DFT results

## amorphous SiO2 with 4.1 Si-CH3 per nm², reaction Mo(CO)6 → MoC6O6(CH3)* (in which the surface's Si-C bond parts, with what it took from the surface in brackets), 1.45 nm² cell
optB88-vdW//r²SCAN+rVV10 results
remark: not checked against measurements; may include the release of crowding strain; one patch of a glass that a learned potential made; the slab may have a lower form
energy of the adsorbed products relative to the separated reactants: -0.07 eV